Calculated properties

We ran r²SCAN on a self-trapped hole in SrSi7P10 (P1) and found that its trapping energy is 0.04 eV, its level above valence band is 0.36 eV and its distortion energy is 0.32 eV.